First-principles data

| Compound | System | Theory | Shortest C-Co distance (adsorbate C, surface Co) [angstrom] | Intramolecular C–O bond length of the adsorbed species [angstrom] |
|---|---|---|---|---|
| CO adsorbed on the AlCl-precovered (5.5 nm⁻²), Al/Co-terminated CoAl(110) surface | surface cell area 0.91 nm² | rev-vdW-DF2 | 1.73 | 1.16 |